First-principles data

HISS run on Ca₃Ag₂Ga [P4/mmm, no. 123] (remark: without LO-TO splitting) finished: top zone-centre optical mode = 165 cm⁻¹
HSE06 run on Pt₅Si₃ [Pbam, no. 55] finished: theoretical bandgap energy = 0.00 eV